| Formula | Symmetry | Case | Functional | Remark | Substitution energy [eV] |
|---|---|---|---|---|---|
| Si$_4$C$_3$Ge | Amm2, #38 | As dopant on a Ge site, site fraction 1/4 | PET-OMat-S (machine-learned potential) | - | -0.21 |
| Ge$_3$N$_4$ | I4$_1$/amd, #141 | Bi dopant on a Ge site (4-fold site), site fraction 1/12 | r2SCAN | - | 4.02 |
| TaVPd$_6$ | P4/mmm, #123 | Hf dopant on a Ta site, site fraction 1/4 | r2SCAN+rVV10 | - | -1.66 |
| Ga$_3$AlPSb$_3$ | Amm2, #38 | Se dopant on a Sb site (next to 4 Ga), site fraction 1/12 | r2SCAN+SOC | doubtful | -0.20 |
| Sc$_4$IrPt$_2$Zn | R$\bar{3}$m, #166 | Zr dopant on a Sc site (8-fold site), site fraction 1/16 | r2SCAN+SOC | doubtful: it includes the strain energy of another functional's geometry | 0.61 |
| Cs$_2$Li$_4$AsSb | Pmm2, #25 | Pb dopant on a Li site (next to 1 As, 3 Li and 2 Sb), site fraction 1/16 | r2SCAN+rVV10 | doubtful | 1.67 |
| Mo6PtNi | P4/mmm | Nb substituting for Mo (next to 8 Mo and 4 Ni), 1 in 24 | MACE-MPA-0 (machine-learned potential) | - | -0.13 |
| Mg$_3$HgSe$_4$ | P$\bar{4}$3m, #215 | Tl dopant on a Hg site, site fraction 1/4 | r2SCAN+D4 | - | 0.48 |
| Pt7Cu | Fm-3m | Mg substituting for Pt (next to 2 Cu and 10 Pt), 1 in 28 | optB88-vdW | doubtful: it includes the strain energy of another functional's geometry | -1.72 |
| MoIr3 | P63/mmc | Mn substituting for Ir, 1 in 18 | HSE06 | - | 1.88 |
| Mg$_2$Zn$_3$Se$_2$Te$_3$ | Cm, #8 | Cu dopant on a Zn site (site 1 of 3), site fraction 1/9 | PBEsol | - | 1.05 |
| HfAt$_4$ | P$\bar{1}$, #2 | Zr dopant on a Hf site, site fraction 1/6 | r2SCAN+D3(BJ) | - | -0.25 |
| CrN | I4/m | Co substituting for Cr, 1 in 12 | r2SCAN | - | 1.09 |
| 6H-SiC | P63mc | Cu substituting for Si (site 1 of 3), 1 in 24 | r2SCAN+rVV10 | - | 5.08 |
| Be$_2$Ge$_2$PAs$_3$ | C2, #5 | Sn dopant on a Ge site, site fraction 1/8 | PBEsol | - | 0.19 |
| Pa$_3$As$_4$ | I$\bar{4}$3d, #220 | Bi dopant on an As site, site fraction 1/16 | HSE06 | doubtful: it includes the strain energy of another functional's geometry | 2.19 |
| In$_4$Ga$_3$P$_3$As$_4$ | Cm, #8 | Zn dopant on an In site (next to 3 As and 1 P), site fraction 1/12 | PET-OMat-S (machine-learned potential) | - | 0.15 |
| orthorhombic MgGeN2 | Pna21 | As substituting for N (site 2 of 2), 1 in 16 | MS2 | doubtful: it includes the strain energy of another functional's geometry | 2.56 |
| chalcopyrite CuAlS$_2$ | - | Sb dopant on an Al site, site fraction 1/8 | TM | doubtful: it includes the strain energy of another functional's geometry | 3.48 |
| Cs$_2$ThBrI$_5$ | I4mm, #107 | Rb dopant on a Cs site, site fraction 1/8 | HSE06 | - | 0.29 |
| Al$_6$Ge$_5$ | R$\bar{3}$c, #167 | Sb dopant on a Ge site (6-fold site), site fraction 1/30 | r2SCAN | doubtful | 0.71 |
| Zr2N2Se | P63/mmc | Ge substituting for N, 1 in 16 | r2SCAN | - | 6.64 |
| BaZrO$_3$ | Imma, #74 | Ta dopant on a Zr site, site fraction 1/8 | LDA | doubtful: it includes the strain energy of another functional's geometry | 1.83 |
| H$_8$CdCuO$_4$Cl$_4$ | P$\bar{1}$, #2 | Br dopant on a Cl site (2-fold site), site fraction 1/12 | PBEsol | doubtful | 0.30 |